Computed values

Task: estimate the r2SCAN on r2SCAN+rVV10 geometries result for a vacuum-separated Hf0.5Zr0.5O2 (101) slab containing 6 cation planes and constructed from the tetragonal structure (space group P42/nmc) (indexed on a 3.6 × 3.6 × 5.2 Å cell, Hf and Zr in alternate planes, with 2 H2O taken up on each face, doped with 2 N for O and 1 O vacancy per 45 Å² cell, dopants in the outermost cation layer at the face with the higher vacuum level before doping) (remark: not checked against measurements).
Answer: dissolution energy of N from NH3 with formation of H2O 1.246 eV per N